Calculated properties

## Ag8Ga in I4/mmm, (100) slab, 8.5 Å thin film
HSE06 results
work function: 4.14 eV